formula & symmetry & system & functional & result \\
\hline
MgS (magnesium sulfide) & P6_3/mmc & N_S center & the study of a defect (r²SCAN, against HSE06's band edges, with one trapped carrier's self-interaction removed) & defect's formation energy in mid-gap, under the growth that favours it 0.85 eV \\
Mg2TiO4 & P4122 & interstitial Ag & the study of a defect (r²SCAN, against HSE06's band edges) & defect's formation energy in mid-gap, under the growth that favours it 3.59 eV; mid-gap cost of interstitial Ag from its element 3.59 eV \\